According to r²SCAN, Zr at the Eu position in tetragonal EuIrAl4Si2 (#123) (1 of 4 replaced) has an average DOS within approximately ±0.4 eV of the Fermi level of 0.396 states/eV per atom, a near-E_F spin polarization of 39.36 %, a cell spin magnetic moment of 20.69 μ_B and a largest on-site spin moment of 6.850 μ_B.